Task: estimate the HSE06 on r2SCAN geometries result for O-substituted 3C-SiC (F-43m) at a doping level of 1.5×10²¹ atoms/cm³ (3.12% of C lattice positions) (periodic doping, neutral charge state, lattice vectors held at pristine r2SCAN values, 3m symmetry at the dopant, SOC off) (remark: not checked against measurements; another form is close in energy, and other methods may prefer it).
Answer: no. of mobile electrons per dopant atom 2

Q: What does LAK on r2SCAN geometries give for Zn2SnO4 (P4122) with Zr on 6.25% of the Zn sites (1.5×10²¹ cm⁻³) (periodic array of neutral dopants, site beside 6 O, at the undoped r2SCAN lattice, site symmetry 2, no spin-orbit coupling) (remark: not checked against measurements; another form is close in energy, and other methods may prefer it)?
A: The no. of mobile electrons per dopant atom is 2.

Task: estimate the TASK on r2SCAN geometries result for ZnSe (space group F-43m) doped with Al to 1.4×10²¹ cm⁻³ (6.25% substitution of Zn) (periodically doped with neutral impurities, r2SCAN cell parameters from before doping, excluding SOC) (remark: not checked against measurements).
Answer: no. of mobile electrons per dopant atom 1

Task: estimate the TASK on r2SCAN geometries result for ZnO:Nb (P6_3mc, N_Nb = 5.9×10²⁰ cm⁻³, substitutional on 1.39% of the Zn sublattice) (neutral dopants in periodic images, cell of undoped host at r2SCAN, C_s, no SOC) (remark: not checked against measurements; another form is close in energy, and other methods may prefer it; one dopant per cell can't show mixed charge states).
Answer: no. of mobile electrons per dopant atom 2

Q: What does HSE06 on r2SCAN geometries give for O-site-doped In2O3 (Ia-3) with [Br]/([Br] + [O]) = 2.08% (9.5×10²⁰ cm⁻³) (periodically doped with neutral impurities, r2SCAN cell parameters from before doping, excluding SOC) (remark: not checked against measurements)?
A: The no. of mobile electrons per dopant atom is 1 and the computed host E_g without dopants is 2.587 eV.

Q: What does TASK on r2SCAN geometries give for substitutionally Al-doped MgZnO2 (Pmc21), Al_Mg on 3.12% of the Mg sites, 6.6×10²⁰ cm⁻³ (ordered alloy, neutral dopants in a periodic supercell, undoped r2SCAN lattice parameters, without SOC) (remark: not checked against measurements)?
A: The no. of mobile electrons per dopant atom is 1.

Task: estimate the LAK on r2SCAN geometries result for InGaZnO4 (R3m) doped with fluorine to 4.9×10²⁰ atoms/cm³ (1% of the oxygen sites) (Ga, Zn in separate layers, ordered array of neutral dopants, site adjacent to 1 Ga and 3 Zn atoms, undoped-host r2SCAN cell, site point group 3m, SOC off) (remark: not checked against measurements; another form is close in energy, and other methods may prefer it).
Answer: no. of mobile electrons per dopant atom 1

Q: What does TASK on r2SCAN geometries give for Si3Ge:As (P-4m2, [As] = 3.8×10²⁰ cm⁻³, 1.04% of Si sites) (ordered alloy, periodic neutral dopants, site beside 2 Si and 2 Ge, undoped r2SCAN lattice, site symmetry mm2, no SOC) (remark: not checked against measurements; another form is close in energy, and other methods may prefer it)?
A: The no. of mobile electrons per dopant atom is 1.